DFT results

Q: What does r2SCAN meta-GGA give for Ca2IrZn3 (space group P63/mmc, #194)?
A: The hyperbolic bandwidth is 0.00 eV and the interband ε2 averaged over 800–2500 nm is 37.

Q: What does r2SCAN meta-GGA give for LaCu2Au4 (space group I4/mmm)?
A: The hyperbolic bandwidth is 0.00 eV and the interband ε2 averaged over 800–2500 nm is 40.

Q: What does r2SCAN meta-GGA give for Zn3Al7 (space group C2/m, #12)?
A: The hyperbolic bandwidth is 0.00 eV and the interband ε2 averaged over 800–2500 nm is 31.

Q: What does r²SCAN+rVV10 give for Sn4Sb2TeSe (space group Fmm2, #42)?
A: The hyperbolic bandwidth is 0.00 eV and the interband ε2 averaged over 800–2500 nm is 46.

Q: What does r²SCAN+rVV10 give for Au2Bi3 (space group C2/c, #15)?
A: The hyperbolic bandwidth is 0.00 eV and the interband ε2 averaged over 800–2500 nm is 77.

Q: What does r2SCAN meta-GGA give for Rh4Sn3Ge (space group Pm)?
A: The hyperbolic bandwidth is 0.00 eV and the interband ε2 averaged over 800–2500 nm is 19.

Q: What does r2SCAN meta-GGA give for La2PtAuZn4 (space group Amm2, #38)?
A: The hyperbolic bandwidth is 0.00 eV and the interband ε2 averaged over 800–2500 nm is 36.

Task: estimate the r2SCAN meta-GGA result for Ti4CoPd3 (space group P4/mmm, #123).
Answer: hyperbolic bandwidth 0.00 eV and interband ε2 averaged over 800–2500 nm 48

Q: What does r2SCAN meta-GGA give for BaMgRhIn3 (space group Pmma, #51)?
A: The hyperbolic bandwidth is 0.00 eV and the interband ε2 averaged over 800–2500 nm is 30.

Task: estimate the r2SCAN meta-GGA result for Sr3Mg3Al8 (space group Immm, #71).
Answer: hyperbolic bandwidth 0.00 eV and interband ε2 averaged over 800–2500 nm 31

Q: What does r2SCAN meta-GGA give for BaNi3Ge2 (space group C2/m)?
A: The hyperbolic bandwidth is 0.00 eV and the interband ε2 averaged over 800–2500 nm is 36.

Q: What does r2SCAN meta-GGA give for Mg5AgIn4 (space group P4/mmm, #123)?
A: The hyperbolic bandwidth is 0.00 eV and the interband ε2 averaged over 800–2500 nm is 45.

Task: estimate the r2SCAN meta-GGA result for PdAu3In2 (space group C2/m, #12).
Answer: hyperbolic bandwidth 0.00 eV and interband ε2 averaged over 800–2500 nm 50

Task: estimate the r2SCAN meta-GGA result for Y3Cu2Ag (space group P4/mmm).
Answer: hyperbolic bandwidth 0.00 eV and interband ε2 averaged over 800–2500 nm 30

Task: estimate the r2SCAN meta-GGA result for HfZrAs2 (space group P63mc, #186).
Answer: hyperbolic bandwidth 0.00 eV and interband ε2 averaged over 800–2500 nm 36

Task: estimate the r2SCAN meta-GGA result for Pd4PtIn (space group Cmmm, #65).
Answer: hyperbolic bandwidth 0.00 eV and interband ε2 averaged over 800–2500 nm 49

Task: estimate the r2SCAN meta-GGA result for Ba2Ag3ZnIn4 (space group P-4m2).
Answer: hyperbolic bandwidth 0.00 eV and interband ε2 averaged over 800–2500 nm 34

Q: What does r2SCAN meta-GGA give for SrAu2Ge2 (space group P4/nmm, #129)?
A: The hyperbolic bandwidth is 0.00 eV and the interband ε2 averaged over 800–2500 nm is 32.

Task: estimate the r2SCAN meta-GGA result for Ba5Mg4Zn4 (space group I4/m, #87).
Answer: hyperbolic bandwidth 0.00 eV and interband ε2 averaged over 800–2500 nm 39

Task: estimate the r2SCAN meta-GGA result for CaAuInGa (space group Cmc21, #36).
Answer: hyperbolic bandwidth 0.00 eV and interband ε2 averaged over 800–2500 nm 33

Task: estimate the r2SCAN meta-GGA result for Sc6NS2 (space group P21/c, #14).
Answer: hyperbolic bandwidth 0.00 eV and interband ε2 averaged over 800–2500 nm 26

Q: What does r2SCAN meta-GGA give for La3Pd2Al7 (space group R-3m, #166)?
A: The hyperbolic bandwidth is 0.00 eV and the interband ε2 averaged over 800–2500 nm is 36.

Task: estimate the r2SCAN meta-GGA result for Er2Pd2Pb (space group P4/mbm, #127).
Answer: hyperbolic bandwidth 0.00 eV and interband ε2 averaged over 800–2500 nm 35

Task: estimate the r2SCAN meta-GGA result for Ca2Ir4SnGe3 (space group P-4m2, #115).
Answer: hyperbolic bandwidth 0.00 eV and interband ε2 averaged over 800–2500 nm 37